At the r2SCAN level, an As interstitial defect (As_i) in cubic ordered Ga0.75Al0.25P (P-43m) (an ordered alloy) (remark: the guest may have taken a host atom's site) shows an As–P nearest-neighbour bond length for charge +1 of 2.33 Å.